Compound & Symmetry & Functional & Volume per atom [Å3/atom] \\
\hline
tetragonal Ba₂O₆ScSn & P4/mmm, tetragonal & SevenNet-l3i5 (machine-learned potential) & 15 \\